We ran RPBE ΔSCF on r2SCAN+rVV10 geometries on a surface Ru atom (bonded to 9 Ru, and to Cl and Ti of the adsorbate; 1.2 Å below the adsorbate-free surface's top heavy atom) beside intact adsorbed TiCl4 on Ru(0001), with a quarter layer of O in hcp hollows (2×2) (coverage 0.99 per nm²) (remark: its lab check passed, but had no case like this; partly dissociated, with a bond stretched by over 18%; at best metastable, as a reacted form is lower; a bond of the surface opens) and found that its Ru 3d5/2 XPS peak position on a Fermi-referenced binding-energy scale calibrated with one measured line is 279.80 eV and its XPS chemical shift of Ru 3d5/2 from the substrate component is -0.19 eV. We ran ωB97M-V//r2SCAN+rVV10 on AlCl3 adsorbed on AlN(10-10), with one F on each top Al and one H on each top N (coverage 1.08 per nm², intact) (remark: not checked against measurements; counts from the monomer, though the vapour can be largely dimers) and found that its adsorption energy, defined as E(adsorbate/surface) − E(surface) − E(free adsorbate) is -1.41 eV. When the reaction cyclo[CH(Si)CHCHCHCH]* → (Cp)* + Si* on Si-terminated NiSi2(111) is calculated with harmonic transition-state theory on r2SCAN+rVV10//rev-vdW-DF2 (remark: the same calculation in rev-vdW-DF2 missed its lab check on barriers), the lg(k_fwd/s⁻¹) at 200 °C is 3.1, the lg(k_fwd/s⁻¹) at 300 °C is 5.1, the lg(k_fwd/s⁻¹) at 400 °C is 6.5 and the log10 kb (s⁻¹ per site, unit coverages) at 300 °C is 3.0. When Mg and Hf co-doped wurtzite AlN (8.33% and 8.33% of cation sites, respectively) (0 GPa, one Al40Mg4Hf4N48 quasirandom supercell, spatially uniform +P to −P switching through P6_3/mmc) is calculated with DFT (LDA) (remark: not checked against measurements), the ΔEsw (switching barrier) is 118.9 meV per formula unit, the E_reversed − E_initial (dopants fixed in place) is 4.1 meV per formula unit and the Psp (half the switching charge along c) is 124.6 μC/cm². When the La_Mg defect in normal spinel magnesium aluminate (each chemical potential set to the energy per atom of the pure element) is calculated with DFT-HSE06 (remark: a lower state may be missing; a hybrid suits this metal reservoir poorly; not checked against measurements), the defect formation energy with EF halfway between the VBM and CBM is 0.81 eV, the q minimizing the formation energy E_f(q) at EF = Eg/2 above the VBM is 1 e and the formation energy in the +1 charge state with the Fermi level at the valence band maximum is -2.79 eV. When the splitting of adsorbed HfI2 into adsorbed HfI and one iodine adatom on the silicon-terminated (210) face of HfSi (axis lengths b < c < a) is calculated with RPBE//rev-vdW-DF2, the energy barrier for the surface reaction from the adsorbed initial state is 0.96 eV. We ran PBE0-D3(BJ)/SMD//B3LYP-D4 on HF-induced splitting of Si(OSiH3)3-OSiH3 (SiO2 model cluster) at its Si–O bond with H3O⁺ as co-reactant under aqueous conditions (extra explicit H2O: 3, etchant: 1 mol/L, preassociated, mechanism: associative) (remark: this method missed its lab check; in ωB97M-V/SMD it lies below a neighboring minimum, so is no barrier from that side) and found that its relative Gibbs energy of TS2 (hydrogen transfer, 25 °C, separated reactants as zero) is 71.1 kJ/mol and its ΔG‡ for Si-O bond cleavage via TS3 measured from the separated reactants at 25 °C is 65.6 kJ/mol. When the gas-phase reaction Ti(NMe2)3(NiPr2) → TiH(NMe2)3 + iPrN=CMe2 is calculated with r2SCAN-D4//PBE0-D3(BJ) (remark: not checked against measurements), the enthalpy of activation at 298 K (one step) is 172.3 kJ/mol. We ran r2SCAN molecular dynamics on the recoil ejection of Si(CH3) from the surface of Si(111), with one CH3 on each top Si atom (individual trajectory after a 8.971 eV surface-normal kick toward the vacuum on Si(CH3) as a whole, linked to the slab by 3 Si–Si bonds, its Si located 2.30 Å below the uppermost atom, 1.15 nm² cell at 0 K) and found that its ΔPE at 120.76 fs is 7.27 eV and its ΔPE at 152.26 fs is 7.30 eV. We ran binary-encounter-Bethe (BEB) theory on Hartree-Fock orbitals with an ωB97M-V threshold on gaseous BO(OH) (name: hydroxooxoboron) (remark: not checked against measurements) and found that its peak electron-impact total ionization cross section (TICS) is 4.47 Å² and its electron energy at the ionization cross section maximum is 96 eV. We ran r2SCAN+rVV10 with PBEsol's Born charges and ε∞ on SrHfO3 crystallized in a perovskite lattice ((111) film at 0% biaxial strain, space group Pnma, pseudocubic axes a ≤ b ≤ c, single domain at 0 K and fixed strain) (remark: not checked against measurements) and found that its smallest principal component of the static permittivity tensor is 25.5, its intermediate principal value of the static permittivity tensor is 28.2 and its largest principal component of the total (electronic + ionic) static dielectric tensor is 29.4. When the gas-phase reaction ZrF(NMe2)3 → ZrF(NMe2)2 + NMe2 is calculated with ωB97M-V//PBE0-D3(BJ) (remark: not checked against measurements), the bond dissociation enthalpy at 298 K is 367.5 kJ/mol, the reaction Gibbs free energy at 298 K and 1 bar is 312 kJ/mol, the reaction Gibbs free energy at 500 K and 1 bar is 272 kJ/mol and the reaction Gibbs free energy at 700 K and 1 bar is 234 kJ/mol. When the reaction [C4H9S]* + Mo(MeCp)(CO)2(NO) → [C4H9S]Mo(MeCp)(CO)(NO)* + CO (Mo(MeCp)(CO)2(NO) = dicarbonyl(methylcyclopentadienyl)(nitrosyl)molybdenum) at a full inhibitor layer of butanethiol (bound by BuSH → C4H9S* + ½ H2; 5.9 per nm²), less one molecule per cell, on Mo(110) (clean surface) (slab cell with a surface area of 1.54 nm²) is calculated with r2SCAN+rVV10 (remark: not checked against measurements; other bonds change too), the ΔE_rxn (separated reactants → adsorbed products) is -2.42 eV and the overall energy change of reaction from isolated reactants to isolated products is 0.70 eV. We ran RPBE//rev-vdW-DF2 on AlBr2I adsorbed on Al-terminated Al3Ti(110) (remark: the same calculation in rev-vdW-DF2 missed its lab check on binding energies) and found that its adsorption free energy in the harmonic approximation at 200 °C and 10 Pa is 0.06 eV, its adsorption free energy in the harmonic approximation at 300 °C and 10 Pa is 0.33 eV and its adsorption free energy in the harmonic approximation at 400 °C and 10 Pa is 0.59 eV. We ran DD-RSH-CAM on the As_N defect in beta-silicon nitride (6h Wyckoff site, 3 Si neighbours, mean distance 1.74 Å) (remark: a charge may not be stable; the carriers may be the host's own) and found that its ε(4+/3+) − Ev is 0.29 eV, its Ec − ε(4+/3+) is 6.59 eV, its ε(3+/2+) − Ev is 0.38 eV and its Ec − ε(3+/2+) is 6.50 eV. When the gas-phase dissociative ionization e⁻ + SiH3(dmae) → SiH2(dmae)⁺ + H + 2 e⁻ (dmae: 2-dimethylaminoethoxo) is calculated with B2GP-PLYP-D3(BJ)//ωB97X-D3(BJ) (remark: not checked against measurements), the thermodynamic threshold (T = 0 K) is 8.08 eV. When an O atom (bonded to 4 In; 2.59 Å from the defect) at interstitial H (charge -1; as H on metal; nearest metals In at 1.9 Å, In at 2.0 Å, In at 2.9 Å, In at 3.0 Å and In at 3.2 Å) in In2O3 (amorphous) is calculated with DFT-r2SCAN (remark: such values missed their lab check; a learned potential made the glass; usually not the lowest form at this charge), the ¹⁷O quadrupolar coupling constant C_Q is 3.41 MHz and the EFG asymmetry parameter η is 0.68. When the dissociation of adsorbed HCO into adsorbed CH and O on the Co/Si-terminated CoSi(100) surface is calculated with r2SCAN+rVV10//rev-vdW-DF2 (remark: not checked against measurements; the slab's lower magnetic state isn't used), the reaction energy for separately adsorbed reactants and products is -0.56 eV. We ran DFT-r2SCAN on a Hf atom (bonded to 5 O at 1.98 to 2.25 Å; 2.7 Å into the monoclinic HfO2(001) from the electrode's outer plane) in a stack of m-phase HfO2(001) contacted on both sides by Ti3AlC(001) (remark: one small model of the interface; the stack's own moments are left out) and found that its hafnium net charge from Bader partitioning of the ground-state density is 2.35 e and its core-hole-induced increase in on-site electron occupation for bands within about 1 eV of EF is 0.72. When [Mo(H2O)6]^3+ + H2PO4^- <=> [Mo(H2PO4)(H2O)5]^2+ + H2O (aqueous) (ligand, in any protonation state: phosphate) is calculated with r2SCAN-D4/SMD//B3LYP-D4 with no outer waters (remark: the same calculation in ωB97M-V/SMD missed its lab check; the method's mean absolute error on like measurements is 8.8 log units), the log₁₀ K_bind (25 °C) is 11.1. We ran DFT-r2SCAN on an In atom (bonded to 6 O; 3.75 Å from the defect) at an O vacancy (charge 0; the missing O was bonded to 2 In and 2 Zn; nearest metals In at 1.3 Å, In at 1.8 Å, Zn at 2.3 Å, Zn at 2.7 Å and Ga at 3.5 Å) in a-InGaZnO (In:Ga:Zn = 2:1:1) (remark: not checked against measurements; a learned potential made the glass; includes a lasting rearrangement of the glass; with the core hole its sign may differ) and found that its In 1s binding energy shift without final-state effects, relative to the In average in the defect-free film is -0.33 eV and its initial-state contribution to the In 1s binding energy shift, referenced to the same atom with no defect present is -0.08 eV. We ran transition-state theory on optB88-vdW//r2SCAN+rVV10 (no better than guessing on published processes) on the initial uptake of MoCl5 after the inhibitor 1,3-diisopropylimidazol-2-ylidene (100 Pa; a full layer wherever it stays) on clean W(110) vs. a-Si3N4, σ(NH2) = 4.3 nm⁻², σ(NH) = 4.3 nm⁻² (at 10 Pa precursor) (remark: r2SCAN+rVV10 missed its lab check on sticking probabilities; first steps on ideal surfaces, not a film's selectivity; one patch of a glass that a learned potential made; the slab has a lower form; this approach missed its lab check on selectivity; uptake on Si3N4 may be too high; uptake on W(110) may be too high) and found that its log10(R_W(110)/R_Si3N4) for uptake at 250 °C is 0.0, its log10(R_W(110)/R_Si3N4) for uptake at 400 °C is 0.0 and its log10(R_W(110)/R_Si3N4) for uptake at 550 °C is 0.4. We ran ωB97M-V//ωB97X-D3(BJ) on gaseous GaMe2(OEt) (name: ethoxodimethylgallium) and found that its ΔE_relax (cation, neutral geometry → cation geometry) is -0.86 eV. When slip by 1/2[1-10] on the (111) plane in gallium arsenide (GaAs) (F-43m) (on the shuffle plane, slip plane stretched equibiaxially by 2%) is calculated with DFT-r2SCAN (remark: not checked against measurements), the unstable stacking fault energy γ_usf with in-plane relaxation also allowed is 1276 mJ/m² and the fraction of the full slip at which the generalized stacking fault energy peaks, also relaxed laterally is 0.5.